Simulation summary

Q: What does PBEsol give for LaAuO(101) surface in P4/nmm, #129 (7.0 Å film)?
A: The theoretical E$_{gap}$ is 0.91 eV.

Q: What does HISS give for a film with its surfaces parallel to the (10$\bar{1}$0) planes of La$_6$GaSb$_2$ (about 15 Å thick (on the ordered crystal's own axes), with Lu for the outermost La)?
A: The theoretical E$_{gap}$ is 0.00 eV.

Q: What does M05 give for V$_2$SeS$_3$N$_6$Cl$_4$ in P1, #1?
A: The theoretical E$_{gap}$ is 2.32 eV.

Q: What does HSEsol give for La$_2$Fe$_2$CoPtB$_4$ in C222, #21?
A: The theoretical E$_{gap}$ is 0.00 eV.

Q: What does HSEsol give for NbW$_2$S$_3$Te$_2$Se in Cm, #8?
A: The theoretical E$_{gap}$ is 0.00 eV.

Q: What does r2SCAN+SOC give for the (010) surface of VRh5 in Cmmm (22.5 Å film)?
A: The theoretical E$_{gap}$ is 0.00 eV.

Task: estimate the HSE06 result for Ga$_2$Al$_3$P$_3$Sb$_2$(100) surface in Imm2, #44 (8.1 Å film).
Answer: theoretical E$_{gap}$ 1.74 eV

Q: What does r2SCAN give for ScMo$_2$AlIn$_3$ in Fmm2, #42?
A: The theoretical E$_{gap}$ is 0.00 eV.

Q: What does HSE03 give for Y$_3$ScAg$_2$ in P4/mmm, #123?
A: The theoretical E$_{gap}$ is 0.00 eV.

Task: estimate the WC result for La$_3$ZnIn$_2$ in P4/mmm, #123.
Answer: theoretical E$_{gap}$ 0.00 eV

Task: estimate the HSE12 result for BaTeSe$_2$ in C2/c, #15.
Answer: theoretical E$_{gap}$ 1.17 eV

Task: estimate the HSE06 result for YPt$_4$Ge(001) surface in Pmma, #51 (6.8 Å film).
Answer: theoretical E$_{gap}$ 0.00 eV

Q: What does r2SCAN+rVV10 give for a sheet of Mg2VI6 in C2/m (1 layer)?
A: The theoretical E$_{gap}$ is 2.34 eV.

Q: What does HSE06 give for the (110) surface of KNa4I5 in I4/mmm (9.8 Å film)?
A: The theoretical E$_{gap}$ is 4.70 eV.

Task: estimate the HSEsol result for HgZn$_2$Te$_3$(010) surface in Cc, #9 (19.8 Å film).
Answer: theoretical E$_{gap}$ 1.59 eV

Task: estimate the HSE06 result for SnHgS$_2$ in P$\bar{3}$m1, #164.
Answer: theoretical E$_{gap}$ 0.48 eV

Task: estimate the r2SCAN+D3(BJ) result for the (11-20) surface of CaAlAsO in P63mc (9.7 Å film).
Answer: theoretical E$_{gap}$ 2.57 eV

Q: What does HSE06 give for Sc$_4$AsTe$_3$Se in Cm, #8?
A: The theoretical E$_{gap}$ is 0.00 eV.

Task: estimate the HSEsol result for Ni$_5$SiAs in P4/mmm, #123.
Answer: theoretical E$_{gap}$ 0.00 eV

Task: estimate the HSE06 result for Zr2Ti3C5 in Immm.
Answer: theoretical E$_{gap}$ 0.00 eV

Q: What does HSE06 give for LaRhBN in P4/nmm, #129?
A: The theoretical E$_{gap}$ is 0.00 eV.

Q: What does HSE06 give for a trigonal CeCs2Cl6(0001) slab in P-3m1 (6.0 Å slab)?
A: The theoretical E$_{gap}$ is 3.55 eV.

Q: What does HSEsol+SOC give for a (101) film of Ca4PtAu (about 12 Å thick ({111} on the underlying cubic axes), with Mg for the outermost Ca)?
A: The theoretical E$_{gap}$ is 0.00 eV.

Task: estimate the HSE06 result for ordered InCl$_{0.6}$I$_{0.4}$(010) surface in C2/m, #12 (9.5 Å film).
Answer: theoretical E$_{gap}$ 2.90 eV

Q: What does HSE06 give for ScNi$_2$Sb(10$\bar{1}$0) surface in P6$_3$/mmc, #194 (10.9 Å film)?
A: The theoretical E$_{gap}$ is 0.00 eV.

Q: What does HSE06 give for Ti$_5$In(10$\bar{1}$0) surface in P$\bar{6}$2m, #189 (8.7 Å film)?
A: The theoretical E$_{gap}$ is 0.00 eV.

Task: estimate the PBEsol result for CaCu$_2$Si(10$\bar{1}$0) surface in P6$_3$/mmc, #194 (3.5 Å film).
Answer: theoretical E$_{gap}$ 0.00 eV

Task: estimate the HISS result for MgCdZnTe$_3$(010) surface in Imm2, #44 (11.2 Å film).
Answer: theoretical E$_{gap}$ 2.86 eV

Q: What does r2SCAN+D3(BJ)-ATM give for Hf$_8$Au$_2$SiGeC$_4$ in Imm2, #44?
A: The theoretical E$_{gap}$ is 0.00 eV.

Task: estimate the HSE06 result for LaAg$_3$Al(100) surface in I4mm, #107 (6.4 Å film).
Answer: theoretical E$_{gap}$ 0.00 eV

Task: estimate the PBEsol result for MoPtNi$_2$(100) surface in I$\bar{4}$m2, #119 (5.4 Å film).
Answer: theoretical E$_{gap}$ 0.00 eV

Task: estimate the HSE06 result for Sc2CoSi2 in C2/m.
Answer: theoretical E$_{gap}$ 0.00 eV